crystal; symmetry; case; theory; remark; result
LiH2N; C2/c; sheet, 1 layer; DFT (LDA); -; electron effective mass 0.66 m₀
cubic IrNi7; Fm-3m; In dopant on an Ir site (In_Ir), 1 in 4; hybrid DFT (HSE06); -; substitution energy E_sub 0.05 eV
Rb3NiO2; P41212; -; GAM; -; largest single-site spin moment (m_max) 0.797 μ_B
monoclinic ScIn6AlN8; C2/m; -; hybrid DFT (HSE06); -; "calculated maximum bandgap in the neighbourhood of the Fermi energy 1.763 eV; calculated HOMO-LUMO gap 1.763 eV"
tetragonal LaRhPdGa2; P4/nmm; (100) face, 8.7 Å film; DFT (r2SCAN); -; surface energy σ 1.32 J m-2
monoclinic CsSiTe3; Cc; I dopant on a Te site (I_Te) (site 2 of 6), 1 in 24; DFT (r2SCAN); -; "total spin magnetic moment of the cell 1 μ_B; largest single-site spin moment (m_max) 0.241 μ_B"
RhSeSO8; Cm; -; r2SCAN+D3(BJ); doubtful: it includes the strain energy of another functional's geometry; formation enthalpy -0.84 eV/atom
trigonal VSnS2Se2; P-3m1; In dopant on a Sn site (In_Sn), 1 in 4; DFT (LDA); -; "density of states within about 0.4 eV of the Fermi energy 0.527 states/eV per atom; spin polarization near the Fermi level 39.27 %; total spin magnetic moment of the cell 3.407 μ_B; largest single-site spin moment (m_max) 0.926 μ_B"
orthorhombic Zn4SSe2Te; Amm2; -; DFT (r2SCAN); -; atomic volume 23.2 A^3/atom
trigonal Y3Pt2AuZn3; P31m; Ni dopant on a Pt site (Ni_Pt), 1 in 6; MACE-MPA-0 (machine-learned potential); -; substitution energy E_sub 1.72 eV
trigonal PbVAsO6; P312; (11-20) face, 10.0 Å film; HISS+SOC; doubtful: it includes the strain energy of another functional's geometry; surface energy σ 0.15 J m-2
orthorhombic ordered Sn0.25Ge0.75; Imm2; (010) face, 6.8 Å film, hydrogen-capped; DFT (r2SCAN); -; "centre-to-centre vertical distance between the film's highest and lowest atoms other than hydrogen 4.285 angstrom; minimum pair distance r_min (H atoms omitted) 2.444 angstrom"
tetragonal MoSn2; I4/mcm; Cd dopant on a Sn site (Cd_Sn), 1 in 16; hybrid DFT (HSE06); -; density of states within about 0.4 eV of the Fermi energy 0.316 states/eV per atom
tetragonal In2Al3As4Sb; I-4m2; Sn dopant on an As site (Sn_As) (site 2 of 2), 1 in 12; hybrid DFT (HSE06); doubtful: it includes the strain energy of another functional's geometry; substitution energy E_sub 2.24 eV
monoclinic Ta5Nb2MoC8; C2/m; neutral B at an interstitial site (B_i), 32-atom cell; DFT (r2SCAN); -; density of states within about 0.4 eV of the Fermi energy 0.284 states/eV per atom
rhombohedral Cu2TeBr6; R-3; -; r2SCAN+D3(BJ); -; formation enthalpy -0.54 eV/atom
orthorhombic Ni2AgCu5; Pmm2; (110) face, 4.2 Å film; hybrid DFT (HSE06); -; density of states within about 0.2 eV of the Fermi energy 0.362 states/eV per atom
Zr2PbC; P63/mmc; neutral Pb vacancy, 32-atom cell; BEEF-vdW; -; density of states within about 0.4 eV of the Fermi energy 0.477 states/eV per atom
Sr2FeO3; Immm; -; DFT-PBEsol; doubtful; atomic volume 14.3 A^3/atom
tetragonal Mg3ScNi4; P4/mmm; (110) face, 4.4 Å film; DFT (r2SCAN); -; work function φ 3.42 eV
tetragonal HfAuAg; I4mm; neutral vacant Hf site (Va_Hf), 27-atom cell, from the pure elements; DFT-PBEsol; -; formation energy E_f 1.26 eV
monoclinic MgLa2Y; C2/m; (100) face, 7.8 Å film; DFT (r2SCAN); -; density of states within about 0.2 eV of the Fermi energy 1.397 states/eV per atom
monoclinic PdGa3Sn; P21/m; -; PET-MAD-S 1.6 (machine-learned potential); -; formation enthalpy -0.18 eV/atom
tetragonal CaTaGe; P4/nmm; (101) face, 3.6 Å film; DFT-PBEsol; -; work function φ 2.63 eV
tetragonal CrPt4PdP; P4/mmm; Ir dopant on a Pt site (Ir_Pt), 1 in 16; DFT-PBEsol; -; "density of states within about 0.4 eV of the Fermi energy 0.705 states/eV per atom; spin polarization near the Fermi level 72.40 %; total spin magnetic moment of the cell 12.04 μ_B; largest single-site spin moment (m_max) 2.995 μ_B"
monoclinic Mn4FeNi5; C2/m; (110) face, 7.7 Å film; HSEsol; -; net magnetic moment μ 2.40 μB per atom
monoclinic MgCd7Se6Te2; C2; -; N12-SX; -; "calculated maximum bandgap in the neighbourhood of the Fermi energy 1.587 eV; calculated HOMO-LUMO gap 1.587 eV"
Ba2Au2Sn; C2/m; -; PET-MAD-S 1.6 (machine-learned potential); -; atomic volume 30.4 A^3/atom
CaY2O4; Cmcm; -; DFT-PBEsol; -; atomic volume 13.9 A^3/atom
Cu2BiO4; C2/c; Pb substituting for Bi, 1 in 4; DFT (r2SCAN); doubtful: two programs disagree under PBEsol; "a 8.241 angstrom; c lattice constant 5.843 angstrom; average distance from the impurity site to the 8 nearest atoms 2.610 angstrom; relative change in mean atomic volume 1.171 %"
tetragonal Nb2AlSb3; P-4m2; -; DFT (r2SCAN); -; density of states within about 0.4 eV of the Fermi energy 0.249 states/eV per atom
Mn3Ga2Al2; -; (100) thin film, about 8 Å thick (on the ordered crystal's own axes), with Sn for the outermost Al; vdW-DF-cx; -; "density of states within about 0.2 eV of the Fermi energy 0.646 states/eV per atom; spin polarization near the Fermi level -7.79 %; largest single-site spin moment (m_max) 2.955 μ_B"